crystal  space group  method  remark  formation energy [eV per atom]
Ni$_2$AuInBi  P3m1  SevenNet-0 (machine-learned potential)  -  -0.04
Ca4AsSbO  I4mm  SevenNet-0+D3(BJ) (machine-learned potential)  -  -1.77
Ga$_3$P$_2$N  Cmc2$_1$  DFT-PBEsol  -  -0.38
TiSn3O8  R-3  MACE-MPA-0 (machine-learned potential)  -  -2.04
CuPt-ordered In$_2$AsSb  R3m  PBE+D3(BJ)  doubtful: it includes the strain energy of another functional's geometry  -0.07
Au$_3$Bi  Pmmn  DFT-PBEsol  -  0.00
Pd$_2$Pt$_2$SiGe$_3$  I4mm  PET-OMAD-S (machine-learned potential)  -  -0.47
Cs2SnGeBr3Cl3  Pmmm  DFT-r2SCAN  doubtful: it includes the strain energy of another functional's geometry  -1.48